Computed values

formula	space group	case	theory	result
Al2SiO5	Cmcm	(001) surface, 13.6 Å film	PBEsol	CBM depth below vacuum 3.06 eV
rhombohedral Si2CGe	R3m	(11-20) facet, d_slab = 3.5 Å	MACE-MPA-0 (machine-learned potential)	surface energy per unit area 0.84 J/m^2